Computed values

According to hybrid DFT (HSE06), substitutional Al neighboring an interstitial Cr atom in diamond cubic silicon (charge +1, spin 2, about Cs symmetry, nucleus: Si with 4 Si at 2.33 to 2.42 Å and 1 Cr at 2.53 Å, 2.53 Å from the atom with the most spin, mean of 2 alike) (remark: the isotropic part lacks core polarization) has a ²⁹Si isotropic hf coupling (A_xx + A_yy + A_zz)/3 of 7.69 MHz and an A_dip(²⁹Si) (A∥ = A_iso + 2A_dip) of 0.90 MHz.